Task: estimate the LDA result for ordered Sn₀.₅Ge₀.₅Se₀.₅Te₀.₅ (P2₁/m) (ε_[010] = +2%, uniaxial).
Answer: lowest zone-center optical phonon frequency (negative if imaginary) 31.76 1/cm